At the CHGNet 0.3.0 (machine-learned potential) level, AlN2Sc in P4/mmm (uniaxial [110] strain of -1.5%) shows an average volume per atom of 10.1 Å3/atom.